baddeleyite-type hafnium(IV) oxide, N<sub>O</sub>-Al<sub>Hf</sub> associate, charge -1, spin 1/2, on the O site with 3 Hf at a mean 2.08 Å, about C1 symmetry, nucleus: O with 1 Al at 1.85 Å and 2 Hf at 2.02 to 2.12 Å, 2.73 Å from the atom with the most spin
functional: HSE06
remark: this charge is never the stable one
spin-up minus spin-down p occupation in the atom's PAW sphere: 0.012 electrons

alpha-quartz silicon(IV) oxide (#154), C<sub>O</sub>-As<sub>Si</sub> associate, charge 0, spin 1/2, about C1 symmetry, nucleus: O with 1 Si at 1.61 Å and 1 As at 1.80 Å, 2.74 Å from the atom with the most spin
functional: HSE06
spin-up minus spin-down p occupation in the atom's PAW sphere: 0.023 electrons

alpha-Al2O3 (R-3c), Zn on Al's site, charge 0, spin 1/2, about C1 symmetry, nucleus: O with 3 Al at 1.85 to 1.96 Å and 1 Zn at 1.92 Å, 3.94 Å from the atom with the most spin
functional: HSE06
spin-up minus spin-down p occupation in the atom's PAW sphere: 0.151 electrons

B4 zinc monoxide, Mn<sub>Zn</sub> defect, charge +1, spin 2, about Cs symmetry, nucleus: O with 1 Mn at 1.89 Å and 3 Zn at 2.00 to 2.06 Å, 1.89 Å from the atom with the most spin, mean of 2 alike
functional: HSE06
spin-up minus spin-down p occupation in the atom's PAW sphere: 0.021 electrons

β-trisilicon tetranitride, Cr<sub>Si</sub> defect, charge -1, spin 3/2, about Cs symmetry, nucleus: N with 2 Si at 1.70 Å and 1 Cr at 1.89 Å, 1.89 Å from the atom with the most spin
functional: HSE06
spin-up minus spin-down p occupation in the atom's PAW sphere: -0.010 electrons

InGaZnO4 (P2/m), Zn on Ga's site next to Zn on Ga's site, Ga and Zn ordered in rows, charge 0, spin 1, about C2h symmetry, nucleus: O with 1 Zn at 1.93 Å and 3 In at 2.17 to 2.20 Å, 2.92 Å from the atom with the most spin, mean of 2 alike
functional: HSE06
spin-up minus spin-down p occupation in the atom's PAW sphere: 0.038 electrons

ordered Hf<sub>0.5</sub>Zr<sub>0.5</sub>O<sub>2</sub> (#7), Ge<sub>Hf</sub> defect, polar orthorhombic phase, Hf and Zr in alternate (001) planes, charge -1, spin 1/2, about C1 symmetry, nucleus: O with 1 Ge at 1.93 Å, 1 Hf at 2.07 Å and 1 Zr at 2.19 Å, 1.93 Å from the atom with the most spin
functional: HSE06
remark: this charge is never the stable one
spin-up minus spin-down p occupation in the atom's PAW sphere: 0.057 electrons